Computed values

According to GGA-PBEsol, an α-In₂Se₃-type GaInS₃ monolayer ordered S-Ga-S-In-S upward (polar form taken as the one with the 4-coordinated metal below, here a different polar stacking, AbBaC, on its own optimized lattice) (remark: not checked against measurements) has an energy relative to the polar form of 4.08 meV per 5-atom cell. At the CCSD(T)//ωB97X-D3(BJ) level, the gas-phase dissociation NbF5(OH2) → NbF5 + H2O (remark: not checked against measurements) shows a bond dissociation energy at 0 K of 0.82 eV. At the PBEsol ΔSCF on r²SCAN+rVV10 geometries level, a surface O atom (bonded to 2 Y, and to Si of the adsorbate; 0.1 Å above the adsorbate-free surface's top heavy atom) beside reacted SiMe3Cl (split into C3H9Si (on O) and Cl (on Y)) on bixbyite-phase Y₂O₃(111) after hydroxylation, with 3.1 OH/nm² in bridging positions (adsorbed at a surface density of 0.52 × 10¹⁴ per cm²) (remark: its lab check passed, but had no case like this; other products may be lower) shows a core-level O 1s binding energy (from the vacuum level of the adsorbate-free surface, calibrated to one measured line) of 534.46 eV and a core-level O 1s binding-energy shift (relative to the substrate's own line) of 1.32 eV. At the harmonic transition-state theory on rev-vdW-DF2 level, the reaction AlH3(N(CH3)3)* → AlH3* + N(CH3)3* on Al-terminated γ-TiAl(110) precovered with 7.3 Br per nm² (1.37 nm² cell) (remark: this method missed its lab check on clean surfaces' barriers; the surface itself rearranges; the layer rearranges into a lower form than its reference; an adsorbed state may be short-lived; it may split as it lands; the layer has a lower arrangement that the search missed; the barrier may be too high, as the path starts above the reactants' lowest state; the saddle has no imaginary mode on a rigid slab; counts from the reactant's rearranged layer; the top may be too high, as its layer is in a higher form than the reactant's; may include a further rebuilding of the surface; may be too fast, as any rise to the separated fragments isn't counted) shows a log10 of the forward rate constant in s⁻¹ (200 °C) of 2.3, a log10 of the forward rate constant in s⁻¹ (300 °C) of 4.2 and a log10 of the forward rate constant in s⁻¹ (400 °C) of 5.5. According to PBE0-D3(BJ) on r²SCAN+rVV10 geometries, the reaction La-O + H2O → La-OH + H-O of one molecule with one La-O bond in a-La₂Hf₂O₇ (single 2.42 Å bond chosen for low E_TS, 6 O around the attacked La, 1 Hf and 2 La around the leaving O, whose other bonds make 104° and 131° with this one) (remark: barely checked against measurements; a learned potential made the glass; other bonds change too; probably about 0.2 eV too low, to judge by coupled cluster on molecules; the search is unsure in glasses with a metal; the attacked bond doesn't fully break; the energy may include a settling of the glass) has a transition-state energy (relative to the free gas and the empty glass) of -0.91 eV. According to HSE, the Se_S + V_S pair on opposite faces of a free-standing 2H-MoS₂ monolayer (remark: a lower bound, as the guest's own compounds aren't counted; not checked against measurements) has a formation energy when neutral (Mo-rich, with Se from solid Se) of 0.38 eV and a formation energy when neutral (S-rich, with Se from solid Se) of 3.31 eV. At the RPBE//r²SCAN+rVV10 level, the reaction O(surface) + 1/2 S2(g) → S(surface) + 1/2 O2(g) on initially bare rutile SnO2(110), after replacing 1.6 O per nm² by S (simulation cell with a 1.29 nm² cross-section parallel to the surface) (remark: not checked against measurements; sensitive to the slab's thickness) shows a mean reaction energy (from zero up to this coverage) of 1.09 eV. According to r²SCAN, Zr impurity at the Σ7 (321)[1̄11] symmetric tilt grain boundary of face-centered cubic Cu (Cu substitutional site, 3.0 Å off the boundary plane, 1 solute/0.96 nm²) (remark: this method missed its lab check) has a segregation energy from a substitutional site in bulk Cu (negative if bound) of -0.50 eV. At the DD-PBE0 on r²SCAN geometries level, one excess Cu atom in amorphous Si-rich silicon nitride (SiN) hydrogenated to 13 at.% H (q = +1, mean over supercells) (remark: not checked against measurements; the glass is a bond-switching model; a lower path may be missing) shows a barrier to migrate 10 Å from its lowest site of 1.67 eV. According to r²SCAN ΔSCF, an In atom (neighbours O at 2.02, 2.08, 2.14 and 2.27 Å; nearest metal In at 3.11 Å; 3.53 Å from the defect) at an O vacancy (charge +2; the missing O was bonded to 2 In and 2 Zn; nearest metals In at 2.0 Å, In at 2.2 Å, Zn at 2.6 Å, Zn at 2.9 Å and Zn at 3.1 Å) in amorphous In-Ga-Zn oxide (In:Ga:Zn = 3:1:1) (remark: not checked against measurements; a learned potential made the glass; includes a lasting rearrangement of the glass; without the cell's charged background, about 0.2 eV higher per unit of positive charge) has a core-level In 3d binding-energy shift (relative to its element's mean in the defect-free film) of 0.94 eV. According to harmonic transition-state theory on r²SCAN+rVV10//rev-vdW-DF2, the reaction NH3* + I* → NH2* + HI* on Si/Ti-terminated Ti5Si3(0001) (remark: the same calculation in rev-vdW-DF2 missed its lab check on barriers; run without spin, with rev-vdW-DF2's change with spin added; the program warned about an electronic state; the saddle has no imaginary mode on a rigid slab; the barrier may be too low, as DFT didn't follow the whole path; a much lower path may exist) has a log10 of the forward rate constant in s⁻¹ (200 °C, per site at unit coverages) of -13.7, a log10 of the forward rate constant in s⁻¹ (300 °C, per site at unit coverages) of -9.1, a log10 of the forward rate constant in s⁻¹ (400 °C, per site at unit coverages) of -5.9 and a log10 of the backward rate constant in s⁻¹ (300 °C, per site at unit coverages) of 6.1. At the transition-state theory with Eckart tunneling on PBE0-D3(BJ)//ωB97X-D3(BJ) level, the gas-phase protolysis TiCpCl3 + N2H4 → Ti(NH2NH)CpCl2 + HCl (remark: the same calculation in ωB97M-V missed its lab check on rates; one step's saddle wasn't found in DFT) shows a log10 of the rate constant in cm³ molecule⁻¹ s⁻¹ (100 °C, high-pressure limit) of -16.7, a log10 of the rate constant in cm³ molecule⁻¹ s⁻¹ (200 °C, high-pressure limit) of -16.6, a log10 of the rate constant in cm³ molecule⁻¹ s⁻¹ (300 °C, high-pressure limit) of -16.5 and a log10 of the rate constant in cm³ molecule⁻¹ s⁻¹ (400 °C, high-pressure limit) of -16.4. At the RPBE//r²SCAN+rVV10 level, the reaction SiCl4 → SiCl3* + Cl* (dissociative adsorption) on bare W(110) (1.13 nm² cell) (remark: not checked against measurements; other bonds change too) shows a reaction energy (from the separated reactants to the product) of -1.73 eV. According to LAK on r²SCAN geometries, an H on metal at an O vacancy holding one H (charge +1) in non-crystalline In–Ga–Zn oxide with [In]:[Ga]:[Zn] = 1:3:2 (remark: such values missed their lab check, which had only other elements; a learned potential made the glass; some sites include a lasting rearrangement of the glass) has a size of the quadrupole coupling C_Q of ²H (mean over 24 sites) of 0.065 MHz, a size of the quadrupole coupling C_Q of ²H (lowest of 24 sites) of 0.033 MHz, a size of the quadrupole coupling C_Q of ²H (highest of 24 sites) of 0.093 MHz, a scatter (1σ) of the size of the quadrupole coupling C_Q of ²H (over 24 sites) of 0.016 MHz, a size of the quadrupole coupling C_Q of ²H (mean over the 6 sites where it's bonded to 2 Ga) of 0.073 MHz and a size of the quadrupole coupling C_Q of ²H (mean over the 6 sites where it's bonded to 1 Ga and 1 Zn) of 0.079 MHz. At the GGA-PBEsol level, diffusion of the pair of substitutional Ag and a vacancy on Ni sites along the Σ5 (310)[001] symmetric tilt grain boundary in CsCl-type NiAl (remark: not checked against measurements; a path might leave an antisite behind; a lower path may exist) shows a migration barrier (along [1-30]) of 3.92 eV, a migration barrier in the easiest direction minus the bulk's of -0.50 eV and a migration barrier in the easiest direction minus the bulk's, plus the segregation energy of -2.00 eV. At the RPBE//rev-vdW-DF2 level, an adsorbed H atom on the Si-terminated Mo₃Si(110) surface precovered with 14.8 F atoms/nm² (1.35 nm² of surface per periodic cell) (remark: the same calculation in rev-vdW-DF2 missed its lab check on clean surfaces; the surface itself rearranges; the layer rearranges into a lower form than its reference; may include a further rebuilding of the surface) shows a formation energy (against H2(g)) of -0.08 eV and a change in adsorption energy from the clean surface (positive if weaker) of -0.14 eV. According to r²SCAN, cadmium sulfide (space group F4̄3m) ([100] tensile deformation with full transverse and shear relaxation) has a transverse strain (along [010], at 15% tensile strain) of -5.9 %, a transverse strain (along [010], at 17.5% tensile strain) of -6.7 %, a transverse strain (along [010], at 20% tensile strain) of -7.4 % and a transverse strain (along [010], at 22.5% tensile strain) of -8.1 %. At the r²SCAN level, platinum replacing hafnium in HZO (space group P1̄) (ordered alloy) (remark: the spin is unsure) shows a unpaired electrons (charge +2) of 0.0, a unpaired electrons (charge +1) of 1, a unpaired electrons (charge 0) of 0.0, a unpaired electrons (charge -2) of 0.0, a unpaired electrons (charge -4) of 0.0 and a local moment on the Pt atom (charge +1, in its PAW sphere) of 0.37 μB. According to HSE, hydrogen in an interstitial position next to vanadium replacing silicon in 4H-silicon carbide (4H polytype, charge +1, spin 1/2, on the quasi-cubic site of Si, about C1 symmetry, nucleus: Si with 4 C at 1.85 to 1.95 Å and 1 V at 2.58 Å, 2.58 Å from the atom with the most spin) has a net spin on the atom (in its Voronoi cell) of 0.008 electrons, a net s spin on the atom (in its PAW sphere) of 0.001 electrons, a net p spin on the atom (in its PAW sphere) of -0.001 electrons and a net d spin on the atom (in its PAW sphere) of 0.004 electrons. At the r²SCAN+rVV10 level, the reaction OH* + EtOH → OEt* + H2O (surface group's replacement) on hydroxylated wurtzite ZnO(0001), with 5.6 bridging OH per nm² (1.08 nm² cell) (remark: not checked against measurements; a barrierless path may exist; a higher saddle may lie on the way; a lower path may exist; the polar slab has an unscreened field; the product isn't quite the equation's; the saddle covers only a later part of the step; the saddle covers only part of the step) shows a reverse barrier (from the adsorbed products) of 0.02 eV. According to RPBE ΔSCF on r²SCAN+rVV10 geometries, a surface Ir atom (bonded to 9 Ir, and to Br of the adsorbate; 1.2 Å below the adsorbate-free surface's top heavy atom) beside adsorbed atomic Br on Ir(111), with a quarter layer of O in fcc hollows (2×2) (coverage 0.98 per nm²) has a core-level Ir 4f7/2 binding energy (from the Fermi level, calibrated to one measured line) of 60.52 eV and a core-level Ir 4f7/2 binding-energy shift (relative to the substrate's own line) of -0.29 eV. According to r²SCAN+rVV10, the band of the antisymmetric N-C stretch of CH3 bonded to N (mixed with the skeletal bend at Ga bonded to N and three O; one mode per cell) at the reacting site after the step SiMe3(NMe2) → SiMe3* + NMe2* on bare β-Ga2O3(010) (1.4 nm² cell) (remark: the product may have lower forms) has a mean length of the stretching bonds of 1.489 Å, a Cartesian force constant between the bond's two atoms (along the bond) of 16.5 eV/Å² and a share of the named motion in the band of 75 %. According to r²SCAN, an N dangling bond (backed by two Si) with Se in place of the N near the interface of SiO2 on Si3N4 (4.4 Å into the amorphous Si3N4 from interface 1) (remark: one site in one model; one charge is only metastable; the glass itself may hold the carrier; the same calculation in HSE06 missed its lab check) has a transition level above valence band of amorphous Si3N4 (+2/+1) of -0.05 eV. According to r²SCAN, S substitution for Si at the Si-terminated NiSi₂(111) ∥ N-terminated TiN(111) CSL interface (one impurity atom per 0.88 nm², near-coincidence match of 7:12 surface cells, in-plane rotation 10.9°, misfit accommodated by straining TiN -2.8% and -2.8%) (remark: this method missed its lab check; an idealized interface, with no sites tried inside the TiN; the fracture surfaces are metastable; the conductor would break within itself first) has a Rice-Wang change in the work of separation per solute atom (negative if embrittling) (solute on the NiSi2 fracture surface) of -1.87 eV and a change in the work of separation per area (solute on the NiSi2 fracture surface) of -0.34 J/m².